Within PBEsol+D3(BJ), KCd4P3 (space group R-3m, No. 166) (biaxially strained by +1.5% in the (0001) plane) is found to have a strain energy Es of 3.839 meV/atom and an average in-plane stress (tensile positive) of 1.713 GPa.

HfW (space group Cmmm) was studied in LDA, where its volume per atom equals 17.3 Å3/atom.